First-principles data

Compound, Space group, Theory, Elastic tensor component C13 [GPa], Elastic tensor component C33 [GPa], Elastic tensor component C44 [GPa], Voigt-Reuss-Hill Poisson ratio ν_VRH
tetragonal Cu2 La1 Lu1 O2 Te2, "P4mm, No. 99", hybrid DFT (HSE06), 49.61, 97.30, 13.27, 0.342